compound; space group; case; method; remark; result
Ga2Al2P3Sb; #6; -; BLYP; doubtful: it includes the strain energy of another functional's geometry; E_form -0.5 eV atom⁻¹
hexagonal YAlO3; -; -; GGA-PBEsol; without LO-TO splitting; ω_max(Γ) 849 cm-1
ordered Sn0.5Ge0.5As; #156; -; PBE+D3(BJ); -; "density 4.826 g/cm3; average nearest-neighbor distance ⟨dNN⟩ 2.525 angstrom; a-axis length 3.934 angstrom; lattice parameter c 8.758 angstrom; average distance from the Sn site to its 3 nearest neighbors 2.675 angstrom"
InGaNAs; #156; -; revTPSS; -; calculated band gap 0.0 eV
MoReTe4; P-6m2; -; rSCAN; -; magnetic moment per atom 0.2 Bohr magnetons per atom
Sr2TiGeO6; #225; -; DFT-LDA; doubtful; CBM effective mass 1.50 mₑ
Bi2SeTe2; -; sheet; GGA-PBE; -; mean 2D Young's modulus 59.69 N/m
Y2GeSiO7; Cm; on the lattice of La2GeSiO7; GGA-PBE; -; "average nearest-neighbor distance ⟨dNN⟩ 1.842 angstrom; average distance from the Y site to its 6 nearest neighbors 2.401 angstrom"
AgGaSeTe; #123; -; PBE+D4; -; average volume per atom 22 Å³/atom
GaInAlN3; #12; -; GGA-PBEsol; -; "minimum optical phonon frequency ω_min at the Γ point (imaginary modes negative) 111.8 cm-1; direction-averaged optical dielectric constant 7.685; orientationally averaged refractive index in the long-wavelength limit 2.772"
HfZrGe2O8; P422; -1.2% biaxial strain in the (001) plane; HSE06@PBE; -; calculated Eg (direct) 5.835 eV
W2Mo2BP; P21; +1.5% uniaxial strain along [100]; optB88-vdW; -; density of electronic states g(E) within roughly 0.4 eV on either side of the Fermi level 0.565 states/eV per atom
ordered Mg0.25Zn0.75O; #160; -3% uniaxial strain along [1-100], other dimensions held; rigid-ion Morse (force field); -; "energy difference ΔE with respect to the unstrained lattice 7.207 meV atom⁻¹; applied uniaxial stress (σ > 0 for tension) -6.599 GPa"
MgMnSiO4 olivine; -; -; PBE+U; -; average volume per atom 11 Å³/atom
SrNiSi2O6; #15; on the lattice of CaNiSi2O6; GGA-PBE; -; largest local spin magnetic moment μ_spin 1.616 μ_B
ordered InSe0.5S0.5; #160; -; PET-OMat-S+D3(BJ) (machine-learned potential); -; "elastic stiffness coefficient c44 7.10 GPa; Poisson's ratio (Hill) 0.294"
Ni6BC2; #189; -; DFT-LDA; -; average volume per atom 8 Å³/atom
ordered MoSe0.25Te1.75; #156; -; DFT-LDA; -; average volume per atom 24 Å³/atom
InGa4Al3Sb8; R3m; at 2 GPa; GGA-PBEsol; -; average volume per atom 29 Å³/atom
W2Mo2GeSi7; #99; -; PET-OMat-S (machine-learned potential); -; average volume per atom 14 Å³/atom
YRe2SiC; #63; at 4 GPa; GGA-PBE; -; density of electronic states g(E) within roughly 0.2 eV on either side of the Fermi level 0.435 states/eV per atom
ZrB2; P6/mmm; on the lattice of TaB2; GGA-PBEsol; -; "average nearest-neighbor distance ⟨dNN⟩ 1.997 angstrom; average distance from the Zr site to its 12 nearest neighbors 2.425 angstrom"
Co2PAs2Cl; #4; +1.2% shear strain between [001] and [010]; GGA-PBEsol; -; "average nearest-neighbor distance ⟨dNN⟩ 2.267 angstrom; distance from arsenic to the closest atom in its first coordination shell 2.233 angstrom; maximum distance from As to its first-shell neighbors 2.587 angstrom"
HfTaSe4; #12; on the lattice of HfVSe4; optB86b-vdW; -; density of electronic states g(E) within roughly 0.2 eV on either side of the Fermi level 0.349 states/eV per atom
HfW3Si3Ge; #6; -; GGA-PBE; -; average distance from the W site to its 7 nearest neighbors 2.619 angstrom
AlB3N2As2; #8; -; GGA-PBEsol; -; average volume per atom 11 Å³/atom
CdCrSe2; R3m; -1% uniaxial strain along [11-20]; SevenNet-0 (machine-learned potential); -; average volume per atom 27 Å³/atom
HfCu; #8; -; GGA-PBE; -; calculated band gap 0.0 eV
B2PN; #115; -; r²SCAN; -; average volume per atom 9 Å³/atom
W4PtSi7; Amm2; at 4 GPa; vdW-DF-cx; -; calculated band gap 0.0 eV
ordered Mg0.2Zn0.8S; #160; -; DFT-LDA; -; average volume per atom 19 Å³/atom
C; -; sheet, +1% uniaxial strain in its plane, at right angles to a shortest lattice vector; r²SCAN; -; minimum optical phonon frequency ω_min at the Γ point (imaginary modes negative) 888.9 cm-1